DFT results

compound & space group & case & method & strain normal to the (11-20) plane [%] \\
\hline
trigonal CoCuAl$_3$ & P3m1 & -1% biaxial strain in the (11-20) plane & DFT-PBEsol & 0.586 \\